Calculated properties

hydroxylated (-111) surface of monoclinic ZrO2 with 4.5 bridging OH groups per nm², surface Zr atom (bonded to 6 O, and to C of the adsorbate; 1.2 Å below the adsorbate-free surface's top heavy atom) beside intact adsorbed 1,3-dimethylimidazol-2-ylidene, coverage = 0.75/nm2 / r2SCAN ΔSCF on r2SCAN+rVV10 geometries (remark: its lab check passed, but had no case like this; a bond of the surface opens; less sure for a transition metal in a compound) / Zr 3d5/2 binding energy shift relative to the substrate peak 0.12 eV / initial-state contribution to the substrate-referenced zirconium 3d5/2 binding-energy shift 0.12 eV / Zr 3d5/2 core-level shift from the substrate line (final-state part only) 0.00 eV